{"compound": "orthorhombic Mg₂Au₃Al", "space_group": "Cmmm, No. 65", "method": "DFT-r2SCAN", "lightness in the CIE L*a*b* color space": 93, "CIELAB a*": -1, "CIELAB b*": 0.00, "chroma in the CIE L*a*b* colour space": 1}
{"compound": "orthorhombic CuSnAs₂", "space_group": "Pmn2₁, No. 31", "method": "DFT-r2SCAN", "mean Bader charge on copper atoms [e]": 0.22, "mean Bader charge on tin atoms [e]": 0.74, "mean Bader charge on arsenic atoms [e]": -0.48}